tetragonal SmNi₂P₂(103) (space group I4/mmm, No. 139) by PET-MAD => adsorption energy of intact CH₄ from a machine-learned potential, with geometries optimized by the same potential -0.26 eV